Calculations on Li at the vanadium position (Li(V)) in zircon ScVO₄ (1 out of 8) with HSE yield a lattice constant a of 6.775 Å, a lattice constant c of 6.185 Å, a mean distance from the doped site to its 4 nearest neighbours of 1.879 Å and a change in volume per atom of 1.410 %. With r²SCAN, we obtain for RuCo (P3m1) a lattice constant a of 2.635 Å and a lattice constant c of 20.52 Å. Calculations on 2H-WS₂ with r²SCAN+D3(BJ) yield a lattice constant a of 3.169 Å and a lattice constant c of 12.39 Å. When WS2 (P63/mmc) is measured, a = 3.158, c = 12.34 Å (single crystal, X-ray diffraction). Calculations on Ge substituting for O (4-fold site) in Ca2Ga2O5 (Ima2) (1 in 20) with HSE yield a lattice constant a of 15.31 Å, a lattice constant b of 5.513 Å, a lattice constant c of 5.423 Å, a mean distance from the doped site to its 2 nearest neighbours of 2.351 Å and a change in volume per atom of 5.008 %. Calculations on Ti substituting for Zr (8-fold site) in Zr5Pb3Te (P63/mcm) (1 in 20) with r²SCAN yield a lattice constant a of 8.833 Å, a lattice constant c of 6.170 Å, a mean distance from the doped site to its 8 nearest neighbours of 3.082 Å and a change in volume per atom of -0.585 %. Calculations on Nb substituting for Ti in TiRuPtAl (P4mm) (1 in 8) with r²SCAN yield a lattice constant a of 3.154 Å, a lattice constant c of 5.851 Å, a mean distance from the doped site to its 14 nearest neighbours of 2.868 Å and a change in volume per atom of 0.764 %. Calculations on Ru₃CoAgAl₅ (Cm) with r²SCAN yield a lattice constant a of 14.52 Å, a lattice constant b of 3.101 Å and a lattice constant c of 6.334 Å. Calculations on Nb2CN (P-6m2) with r²SCAN yield a lattice constant a of 3.005 Å and a lattice constant c of 17.19 Å.